Computed values

DFT-r2SCAN run on La3Co2Ga3 (C2/m) finished: mean atomic volume = 21.9 Å³/atom